orthorhombic C4 Co1 Sc3 (space group Immm, No. 71) | PBEsol | phonon-limited resistivity at 300 K along the best direction 25.08 μΩ cm | ratio of the highest to the lowest resistivity by direction 6.11 | resistivity at 300 K of a square wire 8 nm wide 33.3 μΩ cm
tetragonal I4 Pb1 Se1 Sn2 (space group I4/mcm, No. 140) | r2SCAN+rVV10 | net moment 0.00 μB/atom
rhombohedral Ge1 Li2 O6 W1 (space group R3, No. 146) | an optimally tuned hybrid with spin-orbit coupling | calculated band gap 5.07 eV
tetragonal Be1 In2 Se4 (space group I-42m, No. 121) | r2SCAN | electronic permittivity 6.69 | lowest optical vibration 71 cm⁻¹ | highest vibration at Γ, with the longitudinal shift 490 cm⁻¹ | largest principal refractive index 2.59 | mean Born charge of In 2.91 e
tetragonal N2 Sc1 Ti1 (space group I41/amd, No. 141) | PBEsol | logarithmic mean energy of the phonons that couple 38.6 meV | London penetration depth without defects 43 nm | coherence length without defects 168 nm | spread of the superconducting gap over the Fermi surface 50 % | product of λ and the phonons' mean square energy 1057 meV²
rhombohedral Li3 P1 S4 (space group R3m, No. 160) | r2SCAN | net moment 0.00 μB/atom
La4GeC4 (space group I-42d) | r2SCAN | energy of formation -0.44 eV/atom
cubic perovskite NaMgH3 | r2SCAN | net moment 0.00 μB/atom
cubic B1 Bi1 La3 (space group Pm-3m, No. 221) | r2SCAN | energy of formation -0.52 eV/atom
trigonal Ca1 Mn1 P2 Zn1 (space group P3m1, No. 156) | r2SCAN | density 3.84 g/cm³ | energy above competing phases 5 meV/atom | cohesive energy 3.62 eV/atom
elpasolite Cs2LiLaBr6 (space group Fm-3m, No. 225) | G0W0@r2SCAN (with r2SCAN's spin-orbit coupling added) | calculated least direct gap by G0W0 with spin-orbit coupling 6.69 eV | calculated excess of the least direct gap over the band gap by G0W0 with spin-orbit coupling 0.00 eV
cubic Br1 Ir1 Se1 (space group F-43m, No. 216) | r2SCAN+rVV10, averaged at 300 K | mean hole mass 1.489 mₑ